{"compound": "Sc2ZrAs2Se2", "space_group": "Pmmm", "system": "biaxially strained by +1.5% in the (010) plane", "method": "PET-OMat-S (machine-learned potential)", "V/N [Å^3/atom]": 23.4}